First-principles data

the reaction Al(hfac)(CH3)* → Al(hfac)* + CH3* on Rh(211), hfac: hexafluoroacetylacetonate by optB88-vdW//rev-vdW-DF2 (remark: the same calculation in rev-vdW-DF2 missed its lab check) -> activation energy from the adsorbed reactant 0.08 eV
Al(CH3)Cl2 adsorbed on RhAl(110) exposing both Al and Rh atoms by rev-vdW-DF2 (remark: this method missed its lab check; some starts fell apart, so it may be short-lived) -> adsorption energy (negative values indicate binding) -1.82 eV, formation energy relative to Al(s), CH4(g), HCl(g) and H2(g) -3.36 eV
transition state in the aqueous cleavage of the Si-Si bond of Si(SiH3)(OH)2-SiH3 (a cluster model of silicon) by H3PO4, 3 further explicit waters, etchant at 1 mol/L, direct path with no adduct; at this point: Si-O forms, Si-Si breaks and 3 H transfers by ωB97M-V/SMD//B3LYP-D4 -> WBI of the Si–Si bond to the leaving group 0.10, IAO atomic charge at the Si centre 1.49 e, IAO charge q(Si) of the leaving atom -0.28 e, Si-O Wiberg bond order (forming bond) 0.67
second intermediate in the aqueous cleavage of the Si-O bond of Si(OH)2F-OSi(OH)3 (a cluster model of SiO2) by water, 3 further explicit waters, in pure water, associative path; at this point: adduct by B3LYP-D4/C-PCM -> Si–O(leaving group) distance 1.705 Å
bare (010) surface of NiSi (space group Pnma, b < a and b < c), surface Si atom (bonded to 4 Ni and Si, and to Cl of the adsorbate; 0.1 Å above the adsorbate-free surface's top heavy atom) beside reacted SiCl4 (split into Cl3Si (on Ni and Si) and Cl (on Si)), 0.89 nm⁻² coverage by r2SCAN on r2SCAN+rVV10 geometries (remark: the thin slab distorts; the surface is metastable, as it has a lower form; other products may be lower) -> net Bader charge of the silicon atom in the ground state 0.88 e, atoms-in-molecules (AIM) charge on Si with the core vacancy present and its charge counted 0.10 e
CF2 on the (101) surface of α-cristobalite SiO2 carrying 4.9 F atoms per nm², coverage 0.61 × 10¹⁴ cm⁻², molecular state by HSE06-D3//r2SCAN+rVV10 (remark: not checked against measurements; at best metastable, as a reacted form is lower in r2SCAN+rVV10) -> E_ads (negative for stable adsorption) -0.20 eV
gaseous BH(OtBu), name: (tert-butoxo)hydridoboron by binary-encounter-Bethe (BEB) theory on Hartree-Fock orbitals with an ωB97M-V threshold (remark: not checked against measurements) -> maximum total ionisation cross section by electron impact 13.8 Å², peak position of the electron-impact ionization cross section 78 eV
NiCl2* dissociation to NiCl* + Cl* on Ni-terminated δ-Ni2Si(100) (cell axes ordered b < a < c) by optB88-vdW//rev-vdW-DF2 (remark: this method puts whole depositions too far uphill) -> surface reaction energy ΔE, each adsorbate in its own cell -0.13 eV
near-interface oxygen vacancy in a-SiO2/a-InGaZnO4, structural model 2, in the amorphous InGaZnO4, 1.3 Å away from interface 2 by HSE06 (remark: one site in one model; shallow levels aren't counted; a lower structure may be missing) -> thermodynamically stable charge state for all Fermi levels in the gap of amorphous InGaZnO4 2 e
a-HfO2 (6.7 OH/nm²), reaction O-H* + Hf(OtBu)4 → O-Hf(OtBu)3* + tBuOH (Hf(OtBu)4 = tetrakis(tert-butoxo)hafnium) at a full inhibitor layer of butanethiol (bound by BuSH + OH* → C4H9S* + H2O; 3.3 per nm²), less one molecule per cell,, slab cell with a surface area of 1.19 nm² by optB88-vdW//r2SCAN+rVV10 (remark: not checked against measurements; one patch of a glass that a learned potential made) -> ΔE_rxn (separated reactants → adsorbed products) -1.32 eV
isolated neutral Be–Re atom pair, lowest-energy state found, zero impact parameter, as a function of c.m. collision energy by scalar-relativistic PBE0 (remark: not checked against measurements) -> distance of closest approach r_0 at E = 300 eV 0.581 Å, distance of closest approach r_0 at E = 1000 eV 0.388 Å, distance of closest approach r_0 at E = 3000 eV 0.2482 Å
bare Mo(110), reaction SiH3(NiPr2) → SiH3* + NiPr2* (SiH3(NiPr2) = (diisopropylamino)silane) at a full inhibitor layer of butanethiol (bound by BuSH → C4H9S* + ½ H2; 5.9 per nm²), 1.54 nm² cell, gas at 10 Pa by transition-state theory on r2SCAN+rVV10 (remark: not checked against measurements; a structure isn't fully relaxed; from a constrained structure, not a true saddle; the final products' energy is unknown; the inhibitors move aside, over an unknown barrier; with estimated vibrations) -> log₁₀ of the net reaction rate per surface site (s⁻¹) at 150 °C, side reactions ignored -68.2, log₁₀ of the net reaction rate per surface site (s⁻¹) at 250 °C, side reactions ignored -55.5, log₁₀ of the net reaction rate per surface site (s⁻¹) at 350 °C, side reactions ignored -46.8
an adlayer of N(CH3)3 on Ru(0001), 1.02 nm² cell by rev-vdW-DF2 (remark: at best metastable in rev-vdW-DF2) -> work function at an adsorbate density of 3.9 nm⁻² 2.73 eV, mean Bader partial charge summed over each adsorbate, at 3.9 adsorbates per square nanometer -0.01 e
β-Si3N4(0001) with 6.0 NH2 and 6.0 NH per nm², reaction N-SiH3* + NH2 → N-SiH2* + NH3 (hydrogen abstraction by a radical; following N-H* + SiH3(NiPr2) → N-SiH3* + HNiPr2; the grafted Si is bonded to one NH of the surface), 1.50 nm² cell by transition-state theory on RPBE//r2SCAN+rVV10 (remark: not checked against measurements) -> common logarithm of the reaction rate in s⁻¹ per open site under 1 Torr of reactant gas at 100 °C 2.4, common logarithm of the reaction rate in s⁻¹ per open site under 1 Torr of reactant gas at 200 °C 2.6, common logarithm of the reaction rate in s⁻¹ per open site under 1 Torr of reactant gas at 300 °C 2.7, common logarithm of the reaction rate in s⁻¹ per open site under 1 Torr of reactant gas at 400 °C 2.9
C54 titanium disilicide [Fddd, No. 70], Zn_Ti–Va_Ti center, ground-state configuration along the migration path by RPBE (remark: not checked against measurements) -> trace of the relaxation volume tensor -1.4 Å³
NiSi2 (nickel disilicide) [Fm-3m, No. 225], 1/2[1-10](111) slip, cut at d = 1.56 Å, normal strain ε_⊥ = +3% (tension positive), with the work term of the constant normal stress included by LDA on r2SCAN geometries (remark: not checked against measurements) -> γ_usf with in-plane atomic positions held fixed and relaxation along the plane normal 680 mJ/m²